Q: What does r2SCAN+rVV10 give for a polar o-phase (Pca21) ZrO2 (101) film with 8 layers of metal ions and vacuum on both sides (polar axis c, 1×2 cell, with 1 × (OH⁻ added on the positive face and H⁺ added on the negative face) per 74 Å² cell) (remark: not checked against measurements; sensitive to the arrangement of H; the k-mesh can miss a band edge)?
A: The ionisation energy (polarization's positive face) is 5.43 eV, the ionisation energy (polarization's negative face) is 6.26 eV, the electron affinity (polarization's positive face) is 2.24 eV, the electron affinity (polarization's negative face) is 3.07 eV and the calculated band gap (counting any surface states) is 3.2 eV.

Task: estimate the one-shot HSE06 on r2SCAN+rVV10 orbitals and geometries result for an unsupported (101) nanosheet comprising 5 cationic layers of t-Hf0.5Zr0.5O2 (P42/nmc) (indexed on a 3.6 × 3.6 × 5.2 Å cell, Hf and Zr in alternate planes, in-plane lattice relaxed, with areas as cut, bare) (remark: this method missed its lab check; the k-mesh can miss a band edge).
Answer: ionisation energy (from the bulk band edge, face with the higher vacuum level) 8.54 eV and ionisation energy (from the bulk band edge, face with the lower vacuum level) 8.41 eV

Task: estimate the r2SCAN+rVV10 result for a free-standing (-101) film of 8 cation layers cut from monoclinic (P21/c) HfO2 (with 3 × (O replaced by 2 F) on each face per 35 Å² cell) (remark: the same calculation in HSE06 missed its lab check; the k-mesh can miss a band edge).
Answer: ionisation energy (from the bulk band edge, mean of both faces) 8.44 eV